N12 run on Zr3IrRhAuZn3 in P3, Ag substituting for Ir, 1 in 6 (remark: doubtful: it includes the strain energy of another functional's geometry) finished: energy of substitution = 1.74 eV
SevenNet-l3i5 (machine-learned potential) run on HfCoGe in P4/nmm, Ga substituting for Ge, 1 in 8 finished: energy of substitution = 0.34 eV
GGA-PBEsol run on B2 Cu1 Rh5 Sc2 in No. 127, Fe_Cu defect, 1/4 substitution finished: energy of substitution = 0.03 eV
BEEF-vdW run on Ta2Si in I4/mcm, Zn substituting for Si, 1 in 8 finished: energy of substitution = 1.58 eV
MS-PBEl run on Mo2 Nd1 O8 Tl1 in No. 126, vanadium substitutional on molybdenum, 1/4 substitution (remark: doubtful: it includes the strain energy of another functional's geometry) finished: energy of substitution = 0.69 eV
MS-B86bl run on Hf2 Ni1 Pt1 Si2 in No. 160, Au_Pt defect, 1/4 substitution (remark: doubtful: it includes the strain energy of another functional's geometry) finished: energy of substitution = 2.02 eV
r²SCAN run on Ge1 S2 in No. 122, Ru_Ge defect, 1/10 substitution finished: energy of substitution = 1.45 eV
GGA-PBEsol run on La2BiTe in R-3m, Br substituting for Te, 1 in 7 finished: energy of substitution = 0.26 eV
LDA run on C3 Mo2 Nb1 W3 in No. 156, vanadium substitutional on niobium, 1/4 substitution (remark: doubtful: it includes the strain energy of another functional's geometry) finished: energy of substitution = 0.04 eV
SevenNet-l3i5 (machine-learned potential) run on PdAu3In in C2/c, Hg substituting for In, 1 in 6 finished: energy of substitution = 0.78 eV
TM run on 2H-MoTe2, Pb_Mo defect, 1/8 substitution (remark: doubtful: it includes the strain energy of another functional's geometry) finished: energy of substitution = 3.55 eV
HSE06 run on Ag1 Pd2 Sc2 in No. 127, Ni_Pd defect, 1/12 substitution finished: energy of substitution = 0.94 eV
r²SCAN run on super-Cmcm InSb, Y_In defect (site 1 of 2), 1/12 substitution (remark: doubtful: it includes the strain energy of another functional's geometry) finished: energy of substitution = -1.95 eV
HSE06 run on α-PbO2 in Pbcn, Ni substituting for Pb, 1 in 8 (remark: doubtful: it includes the strain energy of another functional's geometry) finished: energy of substitution = 1.84 eV
r2SCAN+SOC run on ordered InP0.75As0.25 in No. 25, Sn_As defect, 1/4 substitution finished: energy of substitution = 1.88 eV
r²SCAN run on Ag2 Ti1 in No. 191, In_Ag defect, 1/18 substitution finished: energy of substitution = -0.74 eV
HSE06 run on Ag1 Au1 Ba1 Mg2 in No. 107, K_Ba defect, 1/5 substitution finished: energy of substitution = 1.23 eV
r²SCAN run on Pt2 Si1 in No. 157, Nb_Pt defect (4-fold site), 1/18 substitution (remark: doubtful: a reported test of magnetic order or of stability may not show what is said of it) finished: energy of substitution = 1.37 eV
GGA-PBEsol run on alpha-Cu3V2O8 in P-1, B substituting for Cu (5-fold site), 1 in 6 (remark: doubtful) finished: energy of substitution = -3.65 eV
r2SCAN+rVV10 run on NbPdSi in Pnma, Co substituting for Pd, 1 in 8 finished: energy of substitution = 0.29 eV
LDA run on Pt1 Si3 Y2 in No. 191, Ti_Y defect (next to 12 Si), 1/8 substitution (remark: doubtful: it includes the strain energy of another functional's geometry) finished: energy of substitution = 2.14 eV
GGA-PBEsol run on monoclinic WO3 in P21/c, Si substituting for W (site 2 of 2), 1 in 8 finished: energy of substitution = 3.55 eV
SCAN run on As1 Au1 Si1 in No. 1, Bi_Si defect (site 2 of 2), 1/12 substitution (remark: doubtful: it includes the strain energy of another functional's geometry) finished: energy of substitution = 1.56 eV
PET-OMat-S (machine-learned potential) run on Ge1 Pd7 in No. 225, Ga_Ge defect, 1/4 substitution finished: energy of substitution = -0.31 eV
HSE06 run on Al2 In1 N6 Sc3 in No. 47, B_Al defect, 1/8 substitution (remark: doubtful: it includes the strain energy of another functional's geometry) finished: energy of substitution = 2.84 eV
r²SCAN run on Co3 Fe5 Pt8 in No. 6, Ga_Fe defect (site 3 of 5), 1/10 substitution finished: energy of substitution = -0.62 eV
LDA run on As2 In6 N3 P1 in No. 156, Zn_In defect (site 1 of 6), 1/18 substitution (remark: doubtful: it includes the strain energy of another functional's geometry) finished: energy of substitution = -0.31 eV
r²SCAN run on Ca1 Si3 in No. 139, Ti_Ca defect (17-fold site), 1/16 substitution finished: energy of substitution = 1.63 eV
HSE06 run on Cu1 O3 Sr2 in No. 71, H_O defect (next to 1 Cu), 1/15 substitution (remark: doubtful: the run may have ended in a false, metastable or unconverged electronic or spin state) finished: energy of substitution = 3.13 eV
r2SCAN+rVV10 run on Co2 Fe1 Si1 in No. 225, Li_Si defect, 1/8 substitution finished: energy of substitution = 1.25 eV
SevenNet-0 (machine-learned potential) run on Rh4Cu5 in I4/mmm, Al substituting for Cu (next to 4 Cu and 8 Rh), 1 in 15 finished: energy of substitution = -2.56 eV
rev-vdW-DF2 run on trigonal GeSb4Te7, Mn_Ge defect, 1/4 substitution finished: energy of substitution = 0.25 eV